Computed values

DFT (r2SCAN) run on GeBi2Se2Te2, freestanding sheet (remark: doubtful) finished: electron affinity = 4.1 eV
DFT-PBE run on monoclinic Mg10TlGa (C2, No. 5), biaxially strained by -1.5% in the (001) plane finished: volume = 22 Å³ per atom
DFT-PBE run on orthorhombic V2IrC2 (Cmcm, No. 63) finished: net magnetic moment = 0.0 μB per atom
LAK run on rhombohedral ordered Ge0.125Si0.875 (R3m, No. 160) finished: calculated band gap = 1.1 eV